rev-vdW-DF2 run on tungsten molybdenum oxide (WMoO4) (P-6m2, hexagonal), point defect Cr_{W}, +2% (0001) epitaxial strain, dopant fraction 1/4 finished: substitution energy E_sub = 0.84 eV
MACE-MPA-0 (machine-learned potential) run on GeS2 (Fdd2, orthorhombic), point defect Sn_{Ge} (site 1 of 2), 1 out of 12 finished: substitution energy E_sub = -0.04 eV
DFT (LDA) run on Ga3P2As (P6_3mc, hexagonal), point defect Hg_{Ga} (next to 1 As and 3 P), 1 out of 24 (remark: doubtful: it includes the strain energy of another functional's geometry) finished: substitution energy E_sub = 1.57 eV
DFT-PBEsol run on alpha-NiMoO4 (C2/m, monoclinic), point defect Au_{Mo} (site 2 of 2), 1 out of 4 finished: substitution energy E_sub = 9.23 eV
AM05 run on Rh3Pt4Pd (C2/m), Ag substituting for Rh (next to 8 Pt and 4 Rh), 1 in 12 (remark: doubtful: it includes the strain energy of another functional's geometry) finished: substitution energy E_sub = 0.41 eV
DFT-HSE06 run on TiSn3S4Te4 (C2/m, monoclinic), point defect Cl_{S}, 1 out of 12 finished: substitution energy E_sub = -0.91 eV
DFT-PBEsol run on barium nickel oxide (Ba6Ni5O15) (R32, rhombohedral), point defect Ga_{Ni} (site 2 of 3), 1 out of 5 finished: substitution energy E_sub = -2.96 eV
DFT-r2SCAN run on intermetallic BaRh2Zn2 (I4/mmm, tetragonal), point defect La_{Ba}, 1 out of 5 finished: substitution energy E_sub = -1.39 eV
r2SCAN+D3(BJ) run on intermetallic TaIr5Al4 (P4/mmm, tetragonal), point defect Nb_{Ta}, 1 out of 4 finished: substitution energy E_sub = 0.04 eV
DFT-r2SCAN run on C15 TiCr2, vanadium incorporated on the Ti sublattice, 1 out of 8 finished: substitution energy E_sub = 0.32 eV
SevenNet-0 (machine-learned potential) run on Hf5Te4 (I4/m), Sn substituting for Hf (13-fold site), 1 in 15 finished: substitution energy E_sub = 1.18 eV
DFT-HSE06 run on Nb3V8Mo (P3m1), Ti substituting for Nb (next to 4 Nb and 12 V), 1 in 9 finished: substitution energy E_sub = 0.43 eV
DFT-HSE06 run on intermetallic ScRu2CoGa4 (R-3m, rhombohedral), point defect Ir_{Co}, 1 out of 4 finished: substitution energy E_sub = -1.10 eV
DFT (LDA) run on GeBi4Te7 (P-3m1, trigonal), point defect S_{Te} (site 2 of 4), 1 out of 21 (remark: doubtful: it includes the strain energy of another functional's geometry) finished: substitution energy E_sub = -0.17 eV
DFT-HSE06 run on zirconium oxide (Zr3O) (P6_322, hexagonal), point defect Co_{Zr}, 1 out of 18 finished: substitution energy E_sub = 1.29 eV
DFT-r2SCAN run on In3AlAsSb3 (Amm2, orthorhombic), point defect Pb_{Al}, 1 out of 4 (remark: doubtful) finished: substitution energy E_sub = 1.22 eV
DFT-PBEsol run on hafnium silver germanide (HfAgGe2) (P4/nmm, tetragonal), point defect Sn_{Ge} (next to 4 Ge and 4 Hf), 1 out of 16 finished: substitution energy E_sub = 0.34 eV
r2SCAN+rVV10 run on Al4Zr2C5 (C2/m), Co substituting for Al (site 2 of 2), 1 in 12 finished: substitution energy E_sub = 2.33 eV
PET-OMat-S (machine-learned potential) run on zircon-type HfSiO4, point defect K_{Hf}, 1 out of 8 finished: substitution energy E_sub = 13.99 eV
DFT-r2SCAN run on Ti2Ru (P4/mmm), Au substituting for Ru, 1 in 8 finished: substitution energy E_sub = 1.23 eV
r2SCAN+SOC run on intermetallic SrRhZnIn (R3m, rhombohedral), point defect Ir_{Rh}, 1 out of 8 (remark: doubtful: it includes the strain energy of another functional's geometry) finished: substitution energy E_sub = 0.28 eV
DFT-r2SCAN run on hafnium zirconium nitride (HfZr3N2) (Cmmm, orthorhombic), point defect Nb_{Hf}, 1 out of 4 finished: substitution energy E_sub = 0.57 eV
vdW-DF2 run on AsS (C2/m, monoclinic), point defect Br_{S}, 1 out of 24 (remark: doubtful: it includes the strain energy of another functional's geometry) finished: substitution energy E_sub = 0.64 eV
MACE-MPA-0 (machine-learned potential) run on intermetallic MgMn2Pd5 (C2/m, monoclinic), point defect Cd_{Pd} (next to 2 Mg, 4 Mn and 6 Pd), 1 out of 20 finished: substitution energy E_sub = 0.41 eV